C [Fd-3m], Ag on C's site, charge -1, spin 1, about C3v symmetry, nucleus: C with 4 C at 1.51 to 1.55 Å, 3.98 Å from the atom with the most spin, mean of 3 alike | r2SCAN on HSE06 geometries | spin density integrated over the atom's Voronoi cell 0.023 electrons
wurtzite AlN [P63mc], Y on Al's site next to a vacancy of N, charge 0, spin 1/2, about Cs symmetry, nucleus: Al with 3 N at 1.86 to 1.93 Å, 2.98 Å from the atom with the most spin, mean of 2 alike | PBEsol on HSE06 geometries | spin density integrated over the atom's Voronoi cell 0.085 electrons
HfO2 [Pca21], Lu on Hf's site, charge 0, spin 1/2, about C1 symmetry, nucleus: Hf with 7 O at 2.09 to 2.22 Å, 2.12 Å from the atom with the most spin | PBEsol on HSE06 geometries (remark: a lower, rearranged state exists; the defect's images may have set the spin's place; the electron may be partly the host's own) | spin density integrated over the atom's Voronoi cell -0.006 electrons
α-quartz SiO2 [P3221], P on Si's site next to S on O's site, charge 0, spin 1/2, about C1 symmetry, nucleus: P with 3 O at 1.59 to 1.63 Å and 1 S at 2.23 Å, part of the defect and with the most spin | PBEsol on HSE06 geometries (remark: this charge is never the stable one) | spin density integrated over the atom's Voronoi cell 0.387 electrons
hafnon (HfSiO4), complex of a Ti-for-Hf substitution and a Hf-site vacancy, charge -1, spin 1/2, about C1 symmetry, nucleus: Ti with 7 O at 1.81 to 2.15 Å, part of the defect, 4.0 Å from the atom with the most spin | r2SCAN on HSE06 geometries (remark: this charge is never the stable one) | spin density integrated over the atom's Voronoi cell -0.001 electrons
4H-SiC, complex of a vanadium-for-Si substitution and a C-site vacancy, 4H polytype, charge +2, spin 1/2, on the hexagonal site of C and the quasi-cubic site of Si, about Cs symmetry, nucleus: Si with 4 C at 1.88 to 1.90 Å, 3.23 Å from the atom with the most spin, mean of 2 alike | r2SCAN on HSE06 geometries | spin density integrated over the atom's Voronoi cell 0.005 electrons
GaAs, complex of a B-for-Ga substitution and a Ga-on-As antisite, charge -1, spin 1/2, about Cs symmetry, nucleus: Ga with 4 As at 2.46 to 2.47 Å, 6.21 Å from the atom with the most spin, mean of 2 alike | DD-PBE0 on HSE06 geometries | spin density integrated over the atom's Voronoi cell 0.023 electrons
GaP, Pt-for-Ga substitution, charge -2, spin 1/2, about Cs symmetry, nucleus: P with 4 Ga at 2.36 to 2.38 Å, 6.03 Å from the atom with the most spin | DD-PBE0 on HSE06 geometries | spin density integrated over the atom's Voronoi cell 0.015 electrons
alpha-Al2O3 [R-3c], Rh on Al's site, charge -2, spin 1, about C3 symmetry, nucleus: Rh with 6 O at 2.13 to 2.27 Å, part of the defect and with the most spin | HSE06 | spin density integrated over the atom's Voronoi cell 1.630 electrons | N_s↑ − N_s↓ in the atom's PAW sphere 0.002 electrons | N_p↑ − N_p↓ in the atom's PAW sphere 0.004 electrons | d-orbital spin population in the atom's PAW sphere 1.608 electrons | atomic f spin population ρ_f (PAW sphere) 0.001 electrons
Ge, Cu on a lattice site, at the measured lattice, charge 0, spin 1/2, about Cs symmetry, nucleus: Ge with 4 Ge at 2.44 to 2.45 Å, 3.96 Å from the atom with the most spin, mean of 2 alike | r2SCAN on HSE06 geometries (remark: probably depends on the cell's size; sensitive to the k-mesh) | spin density integrated over the atom's Voronoi cell 0.016 electrons
diamond cubic Si [Fd-3m], Se on Si's site next to Te on Si's site, charge +1, spin 1/2, about C3v symmetry, nucleus: Si with 3 Si at 2.33 to 2.34 Å and 1 Se at 2.41 Å, with the most spin, mean of 3 alike | r2SCAN on HSE06 geometries (remark: probably depends on the cell's size; sensitive to the k-mesh) | spin density integrated over the atom's Voronoi cell 0.099 electrons
alpha-quartz GeO2, complex of a Si-for-Ge substitution and an Y-for-Ge substitution, charge 0, spin 1/2, about C1 symmetry, nucleus: Si with 4 O at 1.58 to 1.64 Å, part of the defect, 3.66 Å from the atom with the most spin | PBEsol on HSE06 geometries (remark: a lower, rearranged state exists) | spin density integrated over the atom's Voronoi cell 0.000 electrons